With r2SCAN, we obtain for lithium cerium oxide (Li8CeO6) [R-3] a vertical energy gap from the conduction band edge to the next band up of 0.31 eV, a density of states effective mass of holes mdh of 8.70 m0, a mh* along the lightest direction of 2.54 m0, a highest hole effective mass in any crystal direction of 2.98 m0, a VB1–VB2 splitting at the VBM of 0.24 eV and a smallest vertical gap to the next band up among states near the conduction band edge of 0.21 eV.